layered hexagonal (held flat) Al0.75Sc0.25N with Be on 2.08% of the cation sites and O on 2.08% of the anion sites, stress-free, one quasi-random Al35Sc12BeN47O cell / DFT-PBEsol (remark: not checked against measurements) / a lattice parameter: 3.394 angstrom / lattice constant c: 4.244 angstrom